First-principles data

We ran GW (G0W0@r2SCAN) on cubic H6K2Pt (#225) and found that its calculated E_gap is 6.69 eV.
We ran HSE06 on rhombohedral Ag2Br6HgSr (#146) and found that its calculated E_gap is 2.13 eV.
We ran r2SCAN+rVV10 on CsRb2CdBr5 (I4/mcm) and found that its calculated E_gap is 3.44 eV.
We ran HSE06 on chalcopyrite N2SiZn and found that its calculated E_gap is 4.59 eV.
We ran HSE06 on trigonal AgPt2S3 (#164) and found that its calculated E_gap is 0.94 eV.
We ran HSE06 on La2As4O9 (P-1) and found that its calculated E_gap is 4.66 eV.
When double perovskite Ca2LuO6Ta is calculated with HSE06, the calculated E_gap is 5.68 eV.
We ran HSE06 on RbMgPuBr6 (P-31c) and found that its calculated E_gap is 3.41 eV.
When NiAs-type RhTe is calculated with HSE06, the calculated E_gap is 0.00 eV.
We ran HSE06 on trigonal BaBr2N2 (#164) and found that its calculated E_gap is 5.45 eV.
When monoclinic CaRb2Se4U (#10) is calculated with r2SCAN+rVV10, the calculated E_gap is 0.52 eV.
When monoclinic NiS4V2 (#12) is calculated with HSE06, the calculated E_gap is 1.11 eV.
When Cs2CoBr2F2 (C2/m) is calculated with HSE06, the calculated E_gap is 4.72 eV.
We ran HSE06 on rhombohedral CoF8Rb3Tl3 (#166) and found that its calculated E_gap is 3.69 eV.
When monoclinic LaLi2PaTe4 (#10) is calculated with HSE06, the calculated E_gap is 0.00 eV.
When monoclinic Ba2BiNpO6 (#12) is calculated with HSE06, the calculated E_gap is 2.91 eV.